With DFT (LDA), we obtain for tetragonal HfO2 (P42/nmc) (ε_xx = ε_yy = 0% referred to the polar phase's (001) plane, this phase's own lowest-energy orientation) (remark: not checked against measurements) a shortest edge length of the pseudo-cubic unit cell of 4.977 angstrom, an intermediate-length cell edge in the pseudocubic setting of 4.999 angstrom and a longest edge of the pseudocubic cell of 5.182 angstrom.
Calculations on tetragonal (P42/nmc) HfO2 with W on 12.5% of the cation sites and compensating vacancies on 6.25% of the cation sites (stress-free, one quasi-random Hf26W4O64 cell) with r²SCAN+rVV10 (remark: not checked against measurements; the tetragonal cell is distorted, and is tetragonal only on average) yield a shortest edge length of the pseudo-cubic unit cell of 5.050 angstrom, an intermediate-length cell edge in the pseudocubic setting of 5.097 angstrom and a longest edge of the pseudocubic cell of 5.142 angstrom.
With DD-PBE0 on HSE06 geometries, we obtain for the Vac(O)-Vac(Zn) associate in Ga1 In1 O4 Zn1 [P2/m] (Ga and Zn ordered in rows, charge +1, spin 1/2, on the O site with 2 Ga and 2 Zn at a mean 1.99 Å, about C1 symmetry, nucleus: Zn with 4 O at 1.96 to 2.03 Å, 4.41 Å from the atom with the most spin) (remark: the isotropic part lacks core polarization) a ⁶⁷Zn Fermi contact parameter a of -2.73 MHz and a Zn-67 anisotropic HFCC A_dip (A∥ = A_iso + 2A_dip) of 0.38 MHz.
Calculations on one Sb atom on a free-standing 1H-MoS2 monolayer with a top-bottom S vacancy pair at the closest possible separation (TS for passing through the sheet) with r²SCAN+rVV10 yield an out-of-plane distance from the centre plane of the sheet of 0.00 angstrom, a net Bader charge of Sb of -0.10 e, a local magnetic moment on the Sb atom from Hirshfeld partitioning of 0.00 μ_B, a spin moment of the whole cell (N↑ − N↓) of 1 μ_B, a shortest Sb–Mo distance d_min of 2.50 angstrom and an energy cost of deforming the sheet of 4.99 eV.
With PBE0-D3(BJ), we obtain for the gas-phase reaction Si(nPr)(OMe)3 + HF → Si(nPr)F(OMe)2 + MeOH (remark: not checked against measurements; the barrier from the reactants' complex may be much higher) a ΔH‡ (298 K), one step, relative to separated reactants of 47.1 kJ mol⁻¹ and a ΔS‡ (298 K, 1 bar), one step, relative to separated reactants of -166 J/(mol K).
With transition-state theory on ωB97M-V//r²SCAN+rVV10 with a CCSD(T) cluster correction, we obtain for the etch step (*O)Si(CH3)3 + H2O(g) → (*O)Si(CH3)2(OH) + CH4(g) (H2O replacing CH3) on TMS-capped α-cristobalite SiO2(101) (2.4 OTMS/nm², 2.4 OH/nm²) (simulation cell with a 1.63 nm² cross-section parallel to the surface) (remark: r2SCAN+rVV10 missed its lab check on barriers) a log10 of the rate per empty site in s⁻¹ for gas-phase reactant at 1 Torr crossing the barrier at 250 °C of -14.5, a log10 of the rate per empty site in s⁻¹ for gas-phase reactant at 1 Torr crossing the barrier at 600 °C of -7.9, a log10 k (k in s⁻¹) at 25 °C, starting from the adsorbed state of -27.5, a log10 k (k in s⁻¹) at 250 °C, starting from the adsorbed state of -10.3 and a log10 k (k in s⁻¹) at 600 °C, starting from the adsorbed state of -1.2.
Calculations on a neutral In atom interacting with a neutral Tl atom in vacuum (ΔE = E_pair − ΣE_atom, lowest electronic state identified) with scalar-relativistic LDA (remark: not checked against measurements; lacks spin-orbit coupling, which matters here) yield an interaction energy at a separation of 2 Å of 2.809 eV, an interaction energy at a separation of 2.2 Å of 0.002 eV, an interaction energy at a separation of 2.4 Å of -1.154 eV and an interaction energy at a separation of 2.6 Å of -1.549 eV.
Calculations on ZnEt2 adsorbed on bare Ge(100), with buckled dimers (p(2×2)) (molecularly adsorbed at 0.78 per nm²) with r²SCAN+rVV10 (remark: at best metastable, as a reacted form is lower in r2SCAN+rVV10) yield a surface distortion energy of 0.04 eV, an adsorbate distortion energy of 0.08 eV, an adsorbate-surface interaction energy E_int at the adsorbed geometry of -1.06 eV and a non-local dispersion part of the adsorption energy of -0.42 eV.
Calculations on the gas-phase reaction SiMe3(OEt) → SiMe3(OH) + C2H4 with transition-state theory on CCSD(T)//PBE0-D3(BJ) (remark: not checked against measurements) yield a log10 of the high-pressure-limit rate constant in s⁻¹ at 200 °C of -16.6, a log10 of the high-pressure-limit rate constant in s⁻¹ at 300 °C of -11.2 and a log10 of the high-pressure-limit rate constant in s⁻¹ at 400 °C of -7.5.
Calculations on one Ni dopant at a first-layer Ru lattice site of the Ru(0001) slab with r²SCAN+rVV10 on rescaled rev-vdW-DF2 geometries (remark: the same calculation in rev-vdW-DF2 missed its lab check on pure metals) yield a substitutional formation energy referenced to ferromagnetic solid Ni and to solid Ru of 0.08 eV and a segregation energy ΔE_seg referenced to a like site 4.2 Å beneath the surface (negative values favour this site) of -0.33 eV.
With harmonic transition-state theory on RPBE//rev-vdW-DF2, we obtain for the reaction OH* → H* + O* on Rh(111) precovered with 6.0 CH3C per nm² (1.01 nm² cell) a log₁₀ of the forward rate constant k_f (s⁻¹) at 200 °C of 3.9, a log₁₀ of the forward rate constant k_f (s⁻¹) at 300 °C of 5.5, a log₁₀ of the forward rate constant k_f (s⁻¹) at 400 °C of 6.6 and a log₁₀(k_−1/s⁻¹), reverse step, per site with θ = 1 for each reacting adsorbate, T = 300 °C of 4.1.
Calculations on the entrance-channel complex of the gas-phase HfF4 + AlH(CH3)2 → HfHF3 + Al(CH3)2F exchange reaction (multiplicity = 1) with ωB97M-V//ωB97X-D3(BJ) (remark: not checked against measurements) yield a H(298 K) − ΣH(free reactants, 298 K) of -90.6 kJ mol⁻¹.
Calculations on interstitial Zn diffusion in C1 Ti1 [Fm-3m] with DFT-r2SCAN yield a Bader charge on Zn in the most stable configuration of -0.27 e, a magnetic moment of the zinc atom in the minimum-energy configuration of 0.0 μ_B, a relaxation volume in the lowest-energy state of 17.7 Å^3, a shortest Zn-C distance in the lowest-energy state of 2.04 angstrom and a shortest Zn-Ti distance in the lowest-energy state of 2.37 angstrom.
With ωB97M-V//r²SCAN+rVV10, we obtain for a full inhibitor layer of butanethiol (bound by BuSH + NH2* → C4H9S* + NH3) on amorphous Si3N4 surface with 4.3 NH2 nm⁻² and 4.3 NH nm⁻² (in-plane cell area 1.16 nm², areal density of 2.6 molecules/nm²) (remark: r2SCAN+rVV10 missed its lab check on layers' densities and losses; one patch of a glass that a learned potential made; the slab has a lower form; this layer may not form) a reaction energy per molecule, averaged over the layer of -0.43 eV and a reaction energy for reinstating the most weakly bound molecule in the layer of -0.51 eV.
With HSE06 on r²SCAN geometries, we obtain for InP (F-43m) with Mg on 3.12% of the In sites (6.1×10²⁰ cm⁻³) (periodic array of neutral dopants, at the undoped r2SCAN+rVV10 lattice, no spin-orbit coupling) (remark: not checked against measurements) a band velocity renormalization v/v_undoped at the Fermi surface (corrected for Brillouin-zone folding) of 0.98, a Bloch character of the unfolded band at the Fermi energy of 99 %, a Mg-derived fraction of the band at the Fermi level E_F of 0.3 % and a band weight on replaced host atom (undoped, at FS) of 0.8 %.
Calculations on Zr–N bond cleavage in ZrF3-NHZr(OH)3 (a cluster model of an oxidized zirconium nitride surface) by HCl in aqueous solution (route starting with metal binding of the new group, in 1 M pre-associated etchant with 3 extra explicit solvent waters) with PBE0-D3(BJ)/SMD//B3LYP-D4 (remark: this method missed its lab check; includes the metal's uptake of water; the metal may hold too few waters; forms with a further bridge, which can be much lower, were left out) yield a Gibbs energy change ΔG for forming the prereaction complex from the separated reactants at 25 °C of -154.2 kJ mol⁻¹, a Gibbs free energy of the first transition state (Zr-Cl bond formation) relative to the separated reactants at 25 °C of -124.2 kJ mol⁻¹, a Gibbs free energy of the intermediate (bond intact, new non-water ligand on the metal) relative to the separated reactants at 25 °C of -169.0 kJ mol⁻¹, a G(TS2) − G(separated reactants) for the Zr–N bond-breaking step at 25 °C of -111.0 kJ mol⁻¹ and a ΔG of the product complex vs. separated reactants (25 °C) of -215.5 kJ mol⁻¹.
Calculations on rhombohedral VI3 [R-3] with rev-vdW-DF2 (remark: not checked against measurements; open d shells are described poorly without a U) yield a Δ_fH at T = 298 K, harmonic, referenced to V(s) + I2(g) at p(I2) = 1 bar of -0.772 eV/atom.
Calculations on F_i defect in amorphous In-Ga-Zn oxide, cation ratio In:Ga:Zn = 2:2:1 (site where it relaxes to a fluoride ion in the -1 charge state, d(F–In) = 2.16, 2.19, 2.62 Å, E_F = E_C, μ_F = ½E(F2)) with HSE06 (relaxed in HSE06) (remark: a learned potential made the glass; not checked against measurements; one site in one model) yield a formation energy at charge -1 of -3.62 eV.
Calculations on the aqueous cleavage of the Si-O bond of Si(OSiH3)(OH)2-OSiH3 (a cluster model of SiO2) by H2O2 (keeping its O-O bond) (3 further explicit waters, etchant at 1 mol/L, associative path) with PBE0-D3(BJ)/SMD//B3LYP-D4 (remark: this method missed its lab check) yield a largest free energy barrier at 25 °C measured from the reactants or any preceding minimum of 86.3 kJ mol⁻¹ and a log10(k_Eyring/s⁻¹) per bond at 25 °C with 1 mol/L etchant of -2.3.
Calculations on the gas-phase dissociation Hf(SiMe3)(OMe)3 → Hf(OMe)3 + SiMe3 with r²SCAN-D4//ωB97X-D3(BJ) (remark: not checked against measurements) yield a BDE(0 K) of 2.58 eV.
With r²SCAN+rVV10, we obtain for the reaction 1/2 H2(g) → H(surface) on rearranged form of bare β-Ga2O3(010), after adsorbing 10.2 H per nm² (1.37 nm² cell) (remark: not checked against measurements; a rebuilt layer, which a real surface needn't reach) an average ΔE of reaction over the coverage range from zero to the present coverage of -0.59 eV and a mean energy of reaction for raising the coverage from 7.3 per nm² to this value of -0.42 eV.
With binary-encounter-Bethe (BEB) theory on Hartree-Fock orbitals with an ωB97M-V threshold, we obtain for gaseous SiH3SiH (name: silylsilylene) (remark: not checked against measurements) a peak electron-impact TICS of 9.05 Å² and an electron energy at the ionization cross section maximum of 54 eV.
Calculations on ligand substitution in water (C2H2O2S²⁻ + [Ru(H2O)6]³⁺ ⇌ [Ru(C2H2O2S)(H2O)4]⁺ + 2 H2O) (ligand, in any protonation state: thioglycolate) with ωB97M-V/C-PCM//B3LYP-D4 with no outer waters (remark: the same calculation in ωB97M-V/SMD missed its lab check) yield a log₁₀ K_bind (25 °C) of 59.2.
With DFT-PBEsol, we obtain for a 3-atom Ir cluster on the bare α-MoO3(010) surface (before reaction with the surface) (remark: the same calculation in r2SCAN+rVV10 missed its lab check) an energy of the heaped or upright form less the flat-lying form of 1.12 eV.
Calculations on antimony ad-atom on a single freestanding sheet of 2H-phase MoS2 with DFT-HSE06 (remark: not checked against measurements) yield a binding energy of the free neutral atom to the sheet (positive if bound) of 0.04 eV.
With RPBE-D3//r²SCAN+rVV10, we obtain for N2O on CH3-terminated Si(111), all top-layer Si dangling bonds capped by CH3 (coverage 0.87 per nm², reacted: CH3N2O (with CH3 from the surface, on Si)) (remark: not checked against measurements; other products may be lower) a reactive chemisorption energy, gas-phase reference (negative = exothermic) of -0.08 eV.
With rev-vdW-DF2//r²SCAN+rVV10, we obtain for the reaction Ru(tmm)(CO)3 → Ru(tmm)(CO)2* + CO (Ru(tmm)(CO)3 = tricarbonyl(trimethylenemethane)ruthenium) at a full inhibitor layer of acetic acid (bound by AcOH + OH* → C2H3O2* + H2O; 3.8 per nm²) on disordered RuO2 layer on Ru(0001), with 3.8 OH per nm² (a model of ruthenium's native oxide) (1.57 nm² cell) (remark: not checked against measurements; its electronic state is in doubt; one patch of a glass that a learned potential made) a ΔE_rxn (separated reactants → separated products) of 1.00 eV.
Calculations on the gas-phase dissociation ReO2(NMe2)⁺ → ReO(NMe2) + O⁺ with ωB97M-V//ωB97X-D3(BJ) (remark: not checked against measurements) yield a dissociation energy (T = 0 K) of 12.43 eV.
With HSE06 (partly with r²SCAN force constants) + T-matrix and Boltzmann transport, we obtain for the Zn(Mg) defect in Mg1 O1 (neutral point defects, number density 1·10²⁰ cm⁻³) (remark: the same calculation in r2SCAN missed its lab check) a phonon thermal conductivity at room temperature with mean free paths limited to 20 nm by boundary scattering of 18.3 W m⁻¹ K⁻¹, a phonon thermal conductivity at room temperature with mean free paths limited to 100 nm by boundary scattering of 28.8 W m⁻¹ K⁻¹ and a phonon thermal conductivity at room temperature with mean free paths limited to 1000 nm by boundary scattering of 38.2 W m⁻¹ K⁻¹.
Calculations on a surface In atom (bonded to 2 F and 4 O; 2.1 Å below the surface's top heavy atom; one of 7 alike) of fluorinated bixbyite In2O3(111), with 10.1 F per nm² with PBEsol ΔSCF on r²SCAN+rVV10 geometries (remark: its lab check passed, but had no case like this; one of several forms of this termination) yield an In 3d5/2 BE shift from the substrate signal of 0.57 eV.
With PBEsol (partly with r²SCAN force constants) + T-matrix and Boltzmann transport, we obtain for the Zr(Al) defect in alpha-Al2O3 [R-3c] (+1 charge state, 1 × 10²⁰ defects per cm³, excluding scattering by free carriers, isotropic average) (remark: the same calculation in r2SCAN missed its lab check on dopants that give free carriers; the defect's scattering is probably a little low) a phonon thermal conductivity at room temperature with mean free paths limited to 20 nm by boundary scattering of 10.6 W m⁻¹ K⁻¹, a phonon thermal conductivity at room temperature with mean free paths limited to 100 nm by boundary scattering of 16.0 W m⁻¹ K⁻¹ and a phonon thermal conductivity at room temperature with mean free paths limited to 1000 nm by boundary scattering of 22.4 W m⁻¹ K⁻¹.
Calculations on the reaction CH2CNCH2* → CH2NC* + CH2* on Si-terminated CoSi2(111) with r²SCAN+rVV10//rev-vdW-DF2 (remark: not checked against measurements) yield a ΔE_rxn (species adsorbed separately) of 0.06 eV.